## Ag5Cu3 (I4mm), -3% uniaxial strain along [100], other dimensions held
EAM (force field) results
elastic strain energy: 7.664 meV atom⁻¹
axial stress under uniaxial loading (tensile positive): -5.648 GPa

## PbCdZn₂Se₄ (P3m1)
revPBE0 results
theoretical E_g (direct): 2.880 eV